gas-phase negative ion formation via e⁻ + CF2ClI → CF2Cl + I⁻ / r2SCAN-D4//ωB97X-D3(BJ) (remark: not checked against measurements) / thermodynamic energy threshold E_thr at 0 K: -1.06 eV
gas-phase negative ion formation via e⁻ + WI5 → WI4 + I⁻ / CCSD(T)//ωB97X-D3(BJ) (remark: not checked against measurements) / thermodynamic energy threshold E_thr at 0 K: -1.82 eV
gas-phase ion-pair formation e⁻ + GaMe → Ga⁺ + CH3⁻ + e⁻ / r2SCAN-D4//ωB97X-D3(BJ) (remark: not checked against measurements) / thermodynamic energy threshold E_thr at 0 K: 8.79 eV
PdBr + O⁺ + 2e⁻ channel in the electron ionization of gas-phase PdOBr / CCSD(T)//ωB97X-D3(BJ) (remark: not checked against measurements) / thermodynamic energy threshold E_thr at 0 K: 16.02 eV
gas-phase ion-pair formation e⁻ + InMe(CF3) → InMe⁺ + CF3⁻ + e⁻ / r2SCAN-D4//ωB97X-D3(BJ) (remark: not checked against measurements) / thermodynamic energy threshold E_thr at 0 K: 6.94 eV
gas-phase dissociative ionization e⁻ + Hthd → (CH3)3CC(O)CHC(OH)C(CH2)(CH3)2 + H⁺ + 2 e⁻, parent molecule: 2,2,6,6-tetramethyl-3,5-heptanedione (enol) / B2GP-PLYP-D3(BJ)//ωB97X-D3(BJ) (remark: this method's mean absolute error is over its lab check's limit) / thermodynamic energy threshold E_thr at 0 K: 17.83 eV
the gas-phase dissociative ionization e⁻ + AlClI → AlI + Cl⁺ + 2 e⁻ / r2SCAN-D4//ωB97X-D3(BJ) (remark: not checked against measurements) / thermodynamic energy threshold E_thr at 0 K: 16.43 eV
gas-phase dissociative ionization e⁻ + CuCp(NMe3) → Cu(NMe3) + Cp⁺ + 2 e⁻ / B2GP-PLYP-D3(BJ)//ωB97X-D3(BJ) (remark: not checked against measurements) / thermodynamic energy threshold E_thr at 0 K: 11.57 eV
gas-phase ion-pair formation e⁻ + Si2Me6 → SiMe2(SiMe3)⁺ + CH3⁻ + e⁻ / B2GP-PLYP-D3(BJ)//ωB97X-D3(BJ) (remark: not checked against measurements) / thermodynamic energy threshold E_thr at 0 K: 9.74 eV
gas-phase dissociative ionization e⁻ + SiMe(OEt) → Si(OEt)⁺ + CH3 + 2 e⁻ / B2GP-PLYP-D3(BJ)//ωB97X-D3(BJ) (remark: not checked against measurements) / thermodynamic energy threshold E_thr at 0 K: 9.08 eV
the gas-phase ion-pair formation e⁻ + SbFBr2 → SbFBr⁺ + Br⁻ + e⁻ / CCSD(T)//ωB97X-D3(BJ) (remark: not checked against measurements) / thermodynamic energy threshold E_thr at 0 K: 7.88 eV
dissociative electron capture by gaseous SnI3 to give SnI2⁻ and atomic iodine / B2GP-PLYP-D3(BJ)//ωB97X-D3(BJ) (remark: not checked against measurements) / thermodynamic energy threshold E_thr at 0 K: -0.81 eV
the gas-phase dissociative ionization e⁻ + TeEt2 → TeEt + C2H5⁺ + 2 e⁻ / B2GP-PLYP-D3(BJ)//ωB97X-D3(BJ) (remark: not checked against measurements) / thermodynamic energy threshold E_thr at 0 K: 10.18 eV
gas-phase ion-pair formation e⁻ + NC4H8 → C4H7N⁺ (SMILES C1=NCCC1) + H⁻ + e⁻, parent molecule: the neutral radical of the pyrrolidino ligand / ωB97M-V//ωB97X-D3(BJ) (remark: not checked against measurements) / thermodynamic energy threshold E_thr at 0 K: 9.64 eV
ionizing electron–Ru(CO)4(PF3) collision producing Ru(CO)4 + PF3⁺ + 2e in the gas phase / r2SCAN-D4//ωB97X-D3(BJ) (remark: not checked against measurements) / thermodynamic energy threshold E_thr at 0 K: 12.53 eV
electron-induced dipolar dissociation of gaseous IrH2Cl2 into Cl⁻ and IrH2Cl⁺ / r2SCAN-D4//ωB97X-D3(BJ) (remark: not checked against measurements) / thermodynamic energy threshold E_thr at 0 K: 9.07 eV
gas-phase dissociative electron attachment e⁻ + PCl2(NHMe) → PCl(NHMe)⁻ + Cl / r2SCAN-D4//ωB97X-D3(BJ) (remark: not checked against measurements) / thermodynamic energy threshold E_thr at 0 K: 2.38 eV
gas-phase dissociative ionization e⁻ + Ti(NMe2) → Ti⁺ + NMe2 + 2 e⁻ / B2GP-PLYP-D3(BJ)//ωB97X-D3(BJ) (remark: not checked against measurements; a ground state's spin is unsure) / thermodynamic energy threshold E_thr at 0 K: 9.56 eV
the gas-phase dissociative ionization e⁻ + MoBr(CO) → MoBr + CO⁺ + 2 e⁻ / PBE0-D3(BJ)//ωB97X-D3(BJ) (remark: not checked against measurements) / thermodynamic energy threshold E_thr at 0 K: 15.52 eV
the gas-phase dissociative ionization e⁻ + Pt(CO)2(PF3) → Pt(CO)(PF3)⁺ + CO + 2 e⁻ / PBE0-D3(BJ)//ωB97X-D3(BJ) (remark: not checked against measurements) / thermodynamic energy threshold E_thr at 0 K: 9.95 eV
gas-phase dissociative ionization e⁻ + SiF4(thf) → SiF3(thf)⁺ + F + 2 e⁻, thf: tetrahydrofuran / B2GP-PLYP-D3(BJ)//ωB97X-D3(BJ) (remark: not checked against measurements) / thermodynamic energy threshold E_thr at 0 K: 11.70 eV
electron-induced dipolar dissociation of gaseous SnCl2(AsH3) into Cl⁻ and SnCl(AsH3)⁺ / ωB97M-V//ωB97X-D3(BJ) (remark: not checked against measurements) / thermodynamic energy threshold E_thr at 0 K: 6.82 eV
gas-phase dissociative electron attachment e⁻ + TiCl4(NMe3) → TiCl3(NMe3)⁻ + Cl / PBE0-D3(BJ)//ωB97X-D3(BJ) (remark: not checked against measurements) / thermodynamic energy threshold E_thr at 0 K: 1.61 eV
gas-phase dissociative electron attachment e⁻ + PCl2(OiPr) → PCl(OiPr)⁻ + Cl / r2SCAN-D4//ωB97X-D3(BJ) (remark: not checked against measurements) / thermodynamic energy threshold E_thr at 0 K: 2.61 eV